titanium vanadium oxide TiVO4 (space group Cm), +2.4% (010) biaxial strain
functional: r²SCAN
maximum spin magnetic moment on a single atom: 1.055 Bohr magnetons

barium iron niobium oxide Ba2FeNbO6 (space group I4/mmm)
functional: GGA-PBE
maximum spin magnetic moment on a single atom: 4.144 Bohr magnetons

Ta4Cr3Pt5 (space group Amm2)
functional: GGA-PBE
maximum spin magnetic moment on a single atom: 1.480 Bohr magnetons

AsLiMnO4 (space group I-4), +1.6% uniaxial strain parallel to [001]
functional: PBE+U
maximum spin magnetic moment on a single atom: 4.503 Bohr magnetons

Co2Si (space group Fm-3m), spins alternating (001) planes
functional: GGA-PBE
maximum spin magnetic moment on a single atom: 0.000 Bohr magnetons
energy relative to the ferromagnetically initialized state: 2.44 meV per Co atom

magnesium nickel oxide MgNi3O4 (space group R-3m)
functional: GGA-PBEsol
maximum spin magnetic moment on a single atom: 1.251 Bohr magnetons

O3-type CrNaS2 (space group R-3m), -2% (0001) biaxial strain
functional: GGA-PBEsol
maximum spin magnetic moment on a single atom: 2.859 Bohr magnetons
energy difference ΔE with respect to the unstrained lattice: 7.009 meV/atom
average of the two in-plane principal stresses (tension taken as positive): -3.166 GPa
measured: unstrained CrNaS2 (R-3m): ordered moment 2.48 μB (for Cr, powder neutron diffraction)

FeLa2BiO6 (space group R-3), -0.8% uniaxial strain along [1-100]
functional: r²SCAN
maximum spin magnetic moment on a single atom: 4.089 Bohr magnetons
energy difference ΔE with respect to the unstrained lattice: 0.470 meV/atom
σ_uniaxial (tensile > 0): -1.169 GPa

tantalum chromium nickel carbide Ta6Cr3Ni3C2 (space group Imm2)
functional: GGA-PBE
maximum spin magnetic moment on a single atom: 0.000 Bohr magnetons

LaMnO7Si2 (space group Cmme)
functional: PBE+U
maximum spin magnetic moment on a single atom: 3.860 Bohr magnetons

intermetallic BaEu2Au2 (space group R-3)
functional: PBE+U
maximum spin magnetic moment on a single atom: 6.780 Bohr magnetons

lead iron tungsten oxide Pb3Fe2WO9 (space group P-3m1)
functional: PBE+U
maximum spin magnetic moment on a single atom: 4.250 Bohr magnetons